Simulation summary

In5P2As2Sb in Imm2 was studied in DFT-PBEsol, where its lowest zone-center optical phonon frequency (negative if imaginary) equals 34.57 cm-1.
A freestanding sheet of GeBi2Te4 was studied in DFT-PBEsol, where its lowest zone-center optical phonon frequency (negative if imaginary) equals 28.87 cm-1.
Ti2SnBaO6 in P4/mmm was studied in MACE-MPA-0 (machine-learned potential), where its lowest zone-center optical phonon frequency (negative if imaginary) equals -188.9 cm-1.
CaF2-type Al2Pt (under biaxial strain of +2% in the (001) plane) was studied in MEAM (force field), where its lowest zone-center optical phonon frequency (negative if imaginary) equals 294.5 cm-1.
Mn2CoPd in P4/mmm was studied in DFT-PBE, where its lowest zone-center optical phonon frequency (negative if imaginary) equals 149.9 cm-1.
In the lab, BN (cubic) shows an electronic permittivity of 4.5 (polycrystal, 298 K, hot-pressed compact of crystallites, infrared reflectivity oscillator analysis). w-BN in P6_3mc was studied in PBEsol+D3(BJ), where its lowest zone-center optical phonon frequency (negative if imaginary) equals 468.9 cm-1 and its direction-averaged optical dielectric constant equals 4.634.
Within PBE+D3(BJ), a freestanding sheet of GaInTe2 is found to have a lowest zone-center optical phonon frequency (negative if imaginary) of 36.07 cm-1.
Within DFT-PBEsol, Zn2ScAu in Fm-3m (lattice parameters set to AuAgZn2 values) is found to have a lowest zone-center optical phonon frequency (negative if imaginary) of 129.2 cm-1.